Calculated properties

## reactant complex (RC) of the protolysis Hf(OH)2Cl2(g) + H2O(g) → Hf(OH)3Cl(g) + HCl(g), S = 0
ωB97X-D3(BJ) results
entropy relative to the separated reactants at 298 K and 1 bar: -142.0 J/(mol K)
net charge of the first reactant fragment from Hirshfeld population analysis: -0.20 e

## reactant-side complex (Si(OCH3)3(CH2CH2CH3) + SiCl(OSiH3)3 → SiCl(OCH3)2(CH2CH2CH3) + Si(OCH3)(OSiH3)3, gas phase), singlet; second reactant: a molecular model of a chloride; surface modeled: silica
ωB97X-D3(BJ) results
entropy relative to the separated reactants at 298 K and 1 bar: -207.7 J/(mol K)
net charge of the first reactant fragment from Hirshfeld population analysis: 0.10 e

## product complex of the gas-phase ligand exchange Sb(N(CH3)2)3 + BH3 → SbH(N(CH3)2)2 + BH2N(CH3)2, S = 0
ωB97X-D3(BJ) results
entropy relative to the separated reactants at 298 K and 1 bar: -178.9 J/(mol K)
length of the extra nitrogen-boron bond connecting the two reaction partners: 1.62 Å
Mayer bond order of the extra nitrogen–boron bond connecting the two reactant fragments: 0.71
net charge of the first reactant fragment from Hirshfeld population analysis: 0.25 e

## the reactant complex of the gas-phase silylation Cu(acac)2 + SiHCl3 → Cu(SiCl3)(acac) + Hacac, doublet; Hacac: acetylacetone (enol), acac: acetylacetonate
ωB97X-D3(BJ) results
entropy relative to the separated reactants at 298 K and 1 bar: -152.3 J/(mol K)
net charge of the first reactant fragment from Hirshfeld population analysis: -0.01 e
sum of atomic spin populations over the first reactant: 1.01

## post-reactive complex in the gas-phase abstraction reaction of Nb(CH3O)5 with NH2 to give Nb(CH3O)4(HCHO) and NH3, doublet spin state
ωB97X-D3(BJ) results
entropy relative to the separated reactants at 298 K and 1 bar: -151.2 J/(mol K)
length of the extra niobium-nitrogen bond connecting the two reaction partners: 2.39 Å
Mayer bond order of the extra niobium–nitrogen bond connecting the two reactant fragments: 0.40
net charge of the first reactant fragment from Hirshfeld population analysis: -0.06 e
sum of atomic spin populations over the first reactant: 0.98

## product complex for the gas-phase protonolysis reaction Rh(CH2CHCH2)3 + CH3SH → Rh(CH2CHCH2)2(CH3S) + CH3CHCH2, S = 0
ωB97X-D3(BJ) results
entropy relative to the separated reactants at 298 K and 1 bar: -176.5 J/(mol K)
net charge of the first reactant fragment from Hirshfeld population analysis: 0.23 e

## encounter complex of ReF6 and (CH3)3CNH2 in the gas-phase protolysis yielding Re((CH3)3CNH)F5 and HF, doublet spin state
ωB97X-D3(BJ) results
entropy relative to the separated reactants at 298 K and 1 bar: -190.9 J/(mol K)
net charge of the first reactant fragment from Hirshfeld population analysis: -0.33 e
sum of atomic spin populations over the first reactant: 0.99

## reactant complex of the gas-phase oxidative addition Ir(hfac)(CO) + SiH2Cl2 → IrH(SiHCl2)(hfac)(CO), singlet; hfac: hexafluoroacetylacetonate
ωB97X-D3(BJ) results
entropy relative to the separated reactants at 298 K and 1 bar: -171.3 J/(mol K)
length of the extra iridium-chlorine bond connecting the two reaction partners: 2.34 Å
Mayer bond order of the extra iridium–chlorine bond connecting the two reactant fragments: 0.57
net charge of the first reactant fragment from Hirshfeld population analysis: 0.00 e

## product complex (PC) for the ligand exchange MoCl5(g) + In(CH3)3(g) → Mo(CH3)Cl4(g) + In(CH3)2Cl(g), doublet spin state
ωB97X-D3(BJ) results
entropy relative to the separated reactants at 298 K and 1 bar: -194.0 J/(mol K)
length of the extra chlorine-indium bond connecting the two reaction partners: 2.59 Å
Mayer bond order of the extra chlorine–indium bond connecting the two reactant fragments: 0.38
net charge of the first reactant fragment from Hirshfeld population analysis: -0.16 e
sum of atomic spin populations over the first reactant: 1.03

## reactant complex for gas-phase abstraction from HfI4 by GeH3 to give HfI3 and GeH3I, doublet spin state
ωB97X-D3(BJ) results
entropy relative to the separated reactants at 298 K and 1 bar: -145.8 J/(mol K)
length of the extra hafnium-germanium bond connecting the two reaction partners: 3.01 Å
Mayer bond order of the extra hafnium–germanium bond connecting the two reactant fragments: 0.37
net charge of the first reactant fragment from Hirshfeld population analysis: -0.02 e
sum of atomic spin populations over the first reactant: 0.45

## the reactant complex of the gas-phase protolysis InF3 + PH3 → In(PH2)F2 + HF, singlet
ωB97X-D3(BJ) results
entropy relative to the separated reactants at 298 K and 1 bar: -130.3 J/(mol K)
net charge of the first reactant fragment from Hirshfeld population analysis: -0.38 e

## the reactant complex of the gas-phase protolysis Al(CH3)2(OH) + H2O → Al(CH3)(OH)2 + CH4, singlet
ωB97X-D3(BJ) results
entropy relative to the separated reactants at 298 K and 1 bar: -140.7 J/(mol K)
net charge of the first reactant fragment from Hirshfeld population analysis: -0.24 e

## reactant complex of the gas-phase ligand exchange Nb((CH3)3CN)(N(CH3)2)3 + Al(CH3)2Cl → Nb((CH3)3CN)(N(CH3)2)2Cl + Al(N(CH3)2)(CH3)2, S = 0
ωB97X-D3(BJ) results
entropy relative to the separated reactants at 298 K and 1 bar: -212.6 J/(mol K)
net charge of the first reactant fragment from Hirshfeld population analysis: 0.21 e

## product complex (PC) for the ligand exchange GeCl2(CH3)2(g) + Al(CH3)3(g) → GeCl(CH3)3(g) + Al(CH3)2Cl(g), S = 0
ωB97X-D3(BJ) results
entropy relative to the separated reactants at 298 K and 1 bar: -166.0 J/(mol K)
length of the extra chlorine-aluminum bond connecting the two reaction partners: 2.45 Å
Mayer bond order of the extra chlorine–aluminum bond connecting the two reactant fragments: 0.42
net charge of the first reactant fragment from Hirshfeld population analysis: 0.05 e

## intermediate of the gas-phase protolysis Ti(N(CH3)2)3Cp + HI → Ti(N(CH3)2)2CpI + HN(CH3)2, spin singlet, having only the reactant's Ti-N and the product's H-N among the reacting bonds
ωB97X-D3(BJ) results
entropy relative to the separated reactants at 298 K and 1 bar: -164.7 J/(mol K)
net charge of the first reactant fragment from Hirshfeld population analysis: 0.52 e

## reactant complex for gas-phase abstraction from IrH(PF3)4 by NH2 to give Ir(PF3)4 and NH3, doublet spin state
ωB97X-D3(BJ) results
entropy relative to the separated reactants at 298 K and 1 bar: -97.5 J/(mol K)
net charge of the first reactant fragment from Hirshfeld population analysis: -0.04 e
sum of atomic spin populations over the first reactant: 0.01